Computed values

When EuKMnO3 (space group Cmcm, #63) is calculated with r2SCAN+U, the effective mass of electrons is 11.00 m0.

We ran r2SCAN+U on Br8Pb2RbU (space group P2/m, #10) and found that its effective mass of electrons is 0.80 m0.

We ran DFT (r2SCAN) on Ag2O4Sc (space group C2/c, #15) and found that its effective mass of electrons is 2.00 m0.

We ran DFT (r2SCAN) on BrILi5N (space group Imm2, #44) and found that its effective mass of electrons is 0.37 m0.

We ran r2SCAN+U on CrF5Tl2 (space group P4/mmm, #123) and found that its effective mass of electrons is 1.40 m0.

We ran r2SCAN+U+rVV10 on Br8Fe2Pd (space group C2/m, #12) and found that its effective mass of electrons is 33.00 m0.

When K3O8V (space group I-42m, #121) is calculated with DFT (r2SCAN), the effective mass of electrons is 6.40 m0.

We ran DFT (r2SCAN) on K5O5Sb (space group C2, #5) and found that its effective mass of electrons is 0.49 m0.

When MoTe6W2 (space group P3m1, #156) is calculated with r2SCAN+rVV10, the effective mass of electrons is 0.72 m0.

When I7TeY3 (space group P3m1, #156) is calculated with r2SCAN+rVV10, the effective mass of electrons is 1.30 m0.

When Li6MnS4 (space group P4_2/nmc, #137) is calculated with DFT (r2SCAN), the effective mass of electrons is 1.00 m0.

When Br4Ce3LaO4 (space group Amm2, #38) is calculated with r2SCAN+rVV10, the effective mass of electrons is 2.20 m0.

We ran DFT (r2SCAN) on PRhTe (space group P2_1/c, #14) and found that its effective mass of electrons is 0.62 m0.

When Bi3Br7Te (space group P3m1, #156) is calculated with r2SCAN+rVV10, the effective mass of electrons is 0.43 m0.

When Cr3Na3O8Sn (space group R-3m, #166) is calculated with r2SCAN+U, the effective mass of electrons is 2.20 m0.

We ran r2SCAN+U on CrF6KTl2 (space group Fm-3m, #225) and found that its effective mass of electrons is 0.54 m0.

When CsK3O5Sb2 (space group Cm, #8) is calculated with DFT (r2SCAN), the effective mass of electrons is 1.90 m0.

We ran r2SCAN+rVV10 on KMgSb (space group P4/nmm, #129) and found that its effective mass of electrons is 0.32 m0.

We ran r2SCAN+U+rVV10 on TlCuMn2Cl8 (space group P-3) and found that its effective mass of electrons is 1.50 m0.

When AgCs5Sb2 (space group R-3m, #166) is calculated with r2SCAN+rVV10, the effective mass of electrons is 0.55 m0.

We ran DFT (r2SCAN) on AsAuSi (space group R3m, #160) and found that its effective mass of electrons is 0.19 m0.

When NH2TeF5 (space group P21) is calculated with r2SCAN+rVV10, the effective mass of electrons is 0.91 m0.

When YCuS2 (space group P-421m) is calculated with DFT (r2SCAN), the effective mass of electrons is 0.47 m0.

When Ba3S5Si (space group Pnma, #62) is calculated with r2SCAN+rVV10, the effective mass of electrons is 0.88 m0.

We ran r2SCAN+rVV10 on AuCl6CuRb (space group P1, #1) and found that its effective mass of electrons is 13.00 m0.

When F5HgMgNa (space group C2/c, #15) is calculated with DFT (r2SCAN), the effective mass of electrons is 0.81 m0.

We ran DFT (r2SCAN) on F10Sr2Zn3 (space group C2/m, #12) and found that its effective mass of electrons is 0.52 m0.

When NNbO (space group P2_1/m, #11) is calculated with DFT (r2SCAN), the effective mass of electrons is 0.64 m0.

When Lu2S2Se (space group Immm, #71) is calculated with r2SCAN+rVV10, the effective mass of electrons is 0.39 m0.

We ran DFT (r2SCAN) on AgRhS2 (space group R3m, #160) and found that its effective mass of electrons is 0.31 m0.

We ran r2SCAN+rVV10 on Lu(ClO4)3·3H2O (space group P-1) and found that its effective mass of electrons is 0.65 m0.

We ran DFT (r2SCAN) on BaCrLi3N3 (space group R-3, #148) and found that its effective mass of electrons is 4.60 m0.